Simulation summary

The band of the rock of NH2 bonded to Si (one mode per cell) at the reacting site before the step N-MoCl4* + NH3 → N-MoCl3(NH2)* + HCl (earlier: MoCl5 binds at N-H and loses Cl as HCl; one surface proton had also moved) on β-phase Si<sub>3</sub>N<sub>4</sub> (0001) surface with areal densities of 6.0 NH<sub>2</sub>/nm² and 6.0 NH/nm² (in-plane cell area of 1.5 nm²) was studied in r²SCAN+rVV10, where its share of the named motion in the band equals 80 %.

Within DD-PBE0 on HSE06 geometries, niobium substituting for hafnium adjacent to scandium substituting for hafnium (Nb<sub>Hf</sub>–Sc<sub>Hf</sub>) in monoclinic HfO<sub>2</sub> [No. 14] (charge -1, spin 1/2, about C1 symmetry, nucleus: Hf with 7 O at 2.02 to 2.26 Å, 3.39 Å from the atom with the most spin) is found to have a net spin on the atom (in its Voronoi cell) of 0.007 electrons.

A Ga atom (bonded to 4 O; 3.16 Å from the defect) at an O vacancy holding two H (charge +2; as one H on metal and a hydroxyl; the missing O was bonded to 2 Ga and 1 Zn; nearest metals Ga at 1.6 Å, Zn at 2.7 Å, Ga at 2.8 Å, Ga at 2.8 Å and Ga at 3.1 Å) in a-InGaZnO (In:Ga:Zn = 1:2:1) was studied in DFT-r2SCAN (remark: not checked against measurements; a learned potential made the glass; without the cell's charged background, about 0.2 eV higher per unit of positive charge; with the core hole its sign may differ), where its initial-state Ga 1s binding-energy shift (relative to its element's mean in the defect-free film) equals 0.39 eV and its initial-state Ga 1s binding-energy shift (relative to the same atom without the defect) equals 0.20 eV.

Within DFT-HSE06, lithium substituting for aluminum adjacent to a hydrogen interstitial defect (Li<sub>Al</sub>–H<sub>i</sub>) in wurtzite AlN [No. 186] (charge +1, spin 1, about Cs symmetry, nucleus: N with 3 Al at 1.90 to 1.94 Å and 1 Li at 2.03 Å, with the most spin, mean of 2 alike) (remark: the ground state is unsure) is found to have a principal ¹⁴N hyperfine value (smallest in size) of -8.01 MHz, a principal ¹⁴N hyperfine value (middle in size) of -8.19 MHz, a principal ¹⁴N hyperfine value (largest in size) of 44.7 MHz and a core-polarization part of the isotropic ¹⁴N hyperfine coupling of -17.4 MHz.